Computed values

| crystal | system | theory | Si–Cl distance (bond formed in the reaction) [Å] | Si-Cl MBO (bond formed on reaction) |
|---|---|---|---|---|
| WH2(O)2···SiH3Cl product complex formed by gas-phase ligand exchange between WH(O)2Cl and SiH4 | singlet | ωB97X-D3(BJ) | 2.11 | 0.94 |